With r2SCAN, we obtain for ZnGaSn2 in R3m a theoretical band gap E_g of 0.00 eV.

Experiment gives CsGeTaS5 (triclinic) a band gap of 1.99 eV. Calculations on CsGeTaS₅ in #2 with HSE06 yield a theoretical band gap E_g of 1.71 eV.

Calculations on CuGe₃As₄ in #31 with HSE06 yield a theoretical band gap E_g of 0.00 eV.

Calculations on GdYCu2O2S2 in P4mm with r2SCAN yield a theoretical band gap E_g of 1.97 eV.

With HSE06, we obtain for Pb2Eu2O7 in Fd-3m a theoretical band gap E_g of 2.23 eV.

Calculations on Pd2Au3In3 in P-62m with r2SCAN yield a theoretical band gap E_g of 0.00 eV.

Calculations on CsLuMgSe₃ in #63 with HSE06 yield a theoretical band gap E_g of 3.35 eV.

Calculations on Ag₃ThI₂Cl₆ in #12 with HSE06 yield a theoretical band gap E_g of 0.00 eV.

With r2SCAN, we obtain for Y₂SnGe₂ in #65 a theoretical band gap E_g of 0.00 eV.

Calculations on CeMnIrO₆ in #163 with r²SCAN+U yield a theoretical band gap E_g of 0.00 eV.

Calculations on Hf6Ni7Al16 in Fm-3m with r2SCAN yield a theoretical band gap E_g of 0.00 eV.

With r²SCAN+U, we obtain for CaLaCrTaO6 in Pc a theoretical band gap E_g of 1.56 eV.

Calculations on Sr₃Cu₂Si₂ in #12 with HSE06 yield a theoretical band gap E_g of 0.00 eV.

With HSE06, we obtain for C₈H₁₆N₂O₃ in #2 a theoretical band gap E_g of 6.15 eV.

With HSE06, we obtain for Sr₃Sb₂ in #62 a theoretical band gap E_g of 1.36 eV.

With HSE06, we obtain for YWN₃ in #40 a theoretical band gap E_g of 2.50 eV.

With r2SCAN, we obtain for Y2Pt9Sn in P4/mmm a theoretical band gap E_g of 0.00 eV.

Calculations on TlTiVO6 in P42nm with HSE06 yield a theoretical band gap E_g of 1.92 eV.

Calculations on SrCa₂SnSe₄ in #10 with HSE06 yield a theoretical band gap E_g of 2.31 eV.

With HSE06, we obtain for MnPu₂N₂Te₂ in #12 a theoretical band gap E_g of 0.00 eV.

With HSE06, we obtain for LiSr2RuN4 in P21/m a theoretical band gap E_g of 0.91 eV.

Calculations on Th₂RuPt₃Si₄ in #115 with r2SCAN yield a theoretical band gap E_g of 0.00 eV.

Calculations on La₃AlGe₃ in #44 with HSE06 yield a theoretical band gap E_g of 0.00 eV.

With r²SCAN+rVV10, we obtain for C₂₀H₁₆N₂ in #4 a theoretical band gap E_g of 2.47 eV.